Compound & Space group & System & Method & Remark & Result \\
\hline
Zr$_{6}$FeSb$_{2}$ & P$\bar{6}$2m, no. 189 & Ti$_{\mathrm{Zr}}$ center (13-fold site), doped with 8.33% titanium & r2SCAN & - & near-Fermi-level density of states (DOS, window half-width ≈ 0.4 eV) 0.907 states/eV per atom \\
Yb$_{3}$Pt$_{4}$ & R$\bar{3}$, no. 148 & neutral V$_{\mathrm{Pt}}$ center (site 1 of 3), 28 atoms/cell & MN12-SX & - & near-Fermi-level density of states (DOS, window half-width ≈ 0.4 eV) 0.334 states/eV per atom \\
Sc3ZrO6 & P21/m & - & HSE03 & doubtful: the average over energy may be far from the value at the Fermi level itself, and can even change the other way & near-Fermi-level density of states (DOS, window half-width ≈ 0.4 eV) 0.055 states/eV per atom \\
W4Mo2C3 & Cm & neutral Mo-on-W antisite (site 3 of 3), 27-atom cell & PBEsol & - & near-Fermi-level density of states (DOS, window half-width ≈ 0.4 eV) 0.577 states/eV per atom \\
ordered Hf$_{0.8}$Zr$_{0.2}$Se$_{1.2}$Te$_{0.8}$ & P3m1, no. 156 & - & HISS & doubtful: the average over energy may be far from the value at the Fermi level itself, and can even change the other way & near-Fermi-level density of states (DOS, window half-width ≈ 0.4 eV) 0.057 states/eV per atom \\
CaMoO3 & Pnma & - & PBEsol & - & near-Fermi-level density of states (DOS, window half-width ≈ 0.4 eV) 0.503 states/eV per atom \\
YAu2Al2 & I4/mmm & neutral O interstitial, 25-atom cell & SCAN+rVV10 & - & near-Fermi-level density of states (DOS, window half-width ≈ 0.4 eV) 0.420 states/eV per atom \\
ordered ZrPdAgIn$_{0.5}$Al$_{0.5}$ & P$\bar{4}$m2, no. 115 & - & rev-vdW-DF2 & - & near-Fermi-level density of states (DOS, window half-width ≈ 0.4 eV) 0.428 states/eV per atom \\
Sr$_{2}$TaNb$_{4}$O$_{9}$ & P4/mmm, no. 123 & Se$_{\mathrm{O}}$ center (next to 2 Ta), 1-in-18 replacement & HSE03 & - & near-Fermi-level density of states (DOS, window half-width ≈ 0.4 eV) 0.162 states/eV per atom \\
dicobalt boride & I4/mcm, no. 140 & Be$_{\mathrm{Co}}$ center, 1-in-16 replacement & HSE06 & doubtful: the cell isn't fully relaxed & near-Fermi-level density of states (DOS, window half-width ≈ 0.4 eV) 0.199 states/eV per atom; spin polarisation in the vicinity of the Fermi level 20.60 %; total magnetic moment per cell 22.91 μB; largest local magnetic moment (spin contribution) 2.009 μB \\
Ni$_{3}$AgCu$_{2}$Al$_{8}$ & Pm, no. 6 & - & HSE06 & - & near-Fermi-level density of states (DOS, window half-width ≈ 0.4 eV) 0.289 states/eV per atom; energy of mixing ΔE$_{mix}$ (reference states: Ag$_{2}$CuAl$_{4}$ and Ni$_{2}$CuAl$_{4}$, both in space group R3m) 17.16 meV per atom \\
Nb3Cr3C & Fd-3m & Ta substituting for Nb, 1 in 12 & HSE06 & doubtful: the average over energy may be far from the value at the Fermi level itself, and can even change the other way & near-Fermi-level density of states (DOS, window half-width ≈ 0.4 eV) 0.334 states/eV per atom \\